First-principles data

With r²SCAN, we obtain for Tl3Mn2F7 [I4/mmm] a maximum site-projected spin moment of 4.590 μ_B. With PBE+U, we obtain for trigonal Li2MnF6 [P-31c] (ferromagnetic) a maximum site-projected spin moment of 2.958 μ_B.